DFT results

crystal; symmetry; system; functional; remark; result
clean, distorted cubic TaN(100) surface; -; Zn atom (bonded to 2 C, and to N and 2 Ta of the surface) of intact adsorbed ZnEt2, adsorbate coverage of 0.65 per nm²; RPBE ΔSCF on r2SCAN+rVV10 geometries; "its lab check passed, but had no case like this; the thin slab distorts; the surface is metastable, as it has a lower form; the slab is probably too thin, so it may be 0.4 eV off; its calibration, in a metal, may not carry over"; Zn 2p3/2 binding energy (referenced to the Fermi level, calibrated to one measured line) 1022.38 eV
substitutional Pt on the Ta site in amorphous TaB₂; -; averaged over sites; r²SCAN; a learned potential made the glass; "net atomic charge of Pt from Bader analysis -0.67 e; volume of the Bader basin of Pt 17.2 Å^3; μ(Pt) 0 μ_B; NN distance around Pt 2.12 Å"
SiO₂/Si₀.₅Ge₀.₅(001) interface with the Si₀.₅Ge₀.₅ strained to Si; -; Si dangling bond (backed by two Si and one Ge, a centre of the Pb family) with added OH near the interface, 0.9 angstroms inside the Si₀.₅Ge₀.₅ from interface 1; HISS; "one site in one model; the site was built around H, so may be tight; a lower structure may be missing; includes a wider rearrangement of the stack; not checked against measurements"; "OH-radical binding energy (bound if >0), q = 0 before and after binding 4.98 eV; Eb(OH) relative to the isolated OH radical, Eb > 0 if bound, EF = EV of Si₀.₅Ge₀.₅ 4.98 eV; binding energy (positive if bound) relative to a free OH radical, Fermi level at mid-gap of Si₀.₅Ge₀.₅ 4.98 eV; energy released on binding a free OH radical, EF at the CBM of Si₀.₅Ge₀.₅ 4.61 eV"
near-interfacial oxygen vacancy in the GeO₂/Ge(110) system; -; site in the amorphous GeO₂ film, 4.4 Å off interface 1, CN = 2 (Ge); HSE; "one site in one model; this method missed its lab check"; effective electron correlation energy, U_eff, of the defect in charge state +1 -1.24 eV
Cu₂O; Pn3̄m, cubic; Cl(O) center, total magnetization (μB): 1 for q = 0, 0 for q = -1, metastable minimum for q = 0; HISS; "it has rearranged away from the named sites; one charge is never the lowest (negative U); such values missed their lab check"; "vertical luminescence energy for conduction-band electron capture, initial defect charge 0 1.60 eV; Franck-Condon photoionization energy for electron release from charge -1 2.33 eV; classical (Franck-Condon) emission energy for radiative hole capture at charge -1 0.53 eV; vertical hole photoionization energy of the defect in charge state 0 1.26 eV"
amorphous In-Zn oxide (In:Zn = 2:1); -; "O atom (bonded to 2 In and 2 Zn; 3.16 Å from the defect) at interstitial H (charge -1; as H on metal; nearest metals Zn at 1.6 Å, Zn at 1.7 Å, In at 2.9 Å, In at 3.3 Å and Zn at 3.6 Å)"; HSE06 on r2SCAN geometries; "such values missed their lab check; a learned potential made the glass; usually not the lowest form at this charge; includes a lasting rearrangement of the glass; the sign means little, as η is near 1"; electric quadrupole coupling constant C_Q of the O-17 nucleus -3.33 MHz
splitting of adsorbed MoO₂Cl₂ into adsorbed MoO₂Cl and one chlorine adatom on Si-terminated Mo₃Si(110) with silicon predeposited at an areal density of 8.9 atoms/nm²; -; surface cell area 1.35 nm²; harmonic transition-state theory on RPBE//rev-vdW-DF2; "no saddle, as the path falls straight to the products; may be too fast, as any rise to the separated fragments isn't counted"; log₁₀ of the surface reaction probability per collision from the gas phase at 300 °C 0.0
neutral Si–O bond hydrolysis in SiF₃–OSi(OH)₃ (SiO₂ cluster model) in water; -; no added explicit water, 1 mol L⁻¹ etchant, associative reaction path; ωB97M-V/C-PCM//B3LYP-D4; this method missed its lab check; "Gibbs free energy barrier at 25 °C (largest rise from the reactants or any preceding minimum) 116.7 kJ/mol; log10 of the reaction rate per bond in 1/s from the Eyring equation for pure water at 25 °C -7.7"
amorphous SiBCN with 8% H (modelled as Si28B24N54C8H10); -; reaction Si-C + CH3OH → Si-OCH3 + H-C of one molecule with one Si-C bond, at one 1.9 Å bond picked as typical, with the attacked Si bonded to 2 N and 2 C, and the leaving C to 2 B and 2 Si at angles of 95°, 115° and 130° to the bond; r2SCAN+rVV10; "the glass is a bond-switching model; other bonds change too; this glass's gap and easiest reactions may be those of defects"; zero-point correction ΔE_ZPE for the intact molecule adjacent to the bond before reaction (vs. isolated molecule and pristine glass) 0.09 eV
Si₃H₈(ads) → SiH₃SiH₂SiH₂(ads) + H(ads) on NiSi₂(111) (Si termination, Cl precoverage 8.7 nm⁻²); -; surface cell area 1.15 nm²; r2SCAN+rVV10//rev-vdW-DF2; "not checked against measurements; the surface itself rearranges; the layer rearranges into a higher form than its reference, and a lower one may exist"; reaction energy at infinite separation of the adsorbed species 0.72 eV
amorphous In-Zn mixed oxide with a molar In-to-Zn ratio of 1:5; -; "Zn atom (bonded to 4 O; 3.79 Å from the defect) at interstitial H (charge +1; as a hydroxyl; nearest metals Zn at 2.3 Å, Zn at 2.4 Å, Zn at 2.8 Å, Zn at 2.8 Å and Zn at 2.8 Å)"; HSE06 on r2SCAN geometries; "such values missed their lab check; a learned potential made the glass"; electric quadrupole interaction constant C_Q(⁶⁷Zn) -19.7 MHz
α-quartz SiO₂; -; nearest-neighbor Zr(Si)–Zr(Si) pair, ground-state configuration in each charge state; HSE; "the pair may not be bound; not checked against measurements"; "formation energy relative to the unstrained crystal at -1.5% hydrostatic volume strain, defect charge 0 132 meV; formation energy relative to the unstrained crystal at +1.5% hydrostatic volume strain, defect charge 0 -125 meV; change in defect formation energy at -2% biaxial strain in the (001) plane for charge state 0 350 meV; change in defect formation energy at +2% biaxial strain in the (001) plane for charge state 0 -325 meV; formation energy at -1% strain under [100] uniaxial stress relative to the unstrained crystal, charge state 0, energetically most favourable orientation 54 meV; formation energy at +1% strain under [100] uniaxial stress relative to the unstrained crystal, charge state 0, energetically most favourable orientation -123 meV"